{"formula": "PtSnSe", "sg": "Pca2_1, orthorhombic", "xc": "r²SCAN, averaged at 300 K", "average hole effective mass [m₀]": 0.38}